crystal & symmetry & system & method & V/N [Å³/atom] \\
\hline
BaSrCaPbSe4 & P-1 & P2/m order & r²SCAN & 31.0 \\
orthorhombic CSe2 & Cmce, no. 64 & - & optB88-vdW & 28.4 \\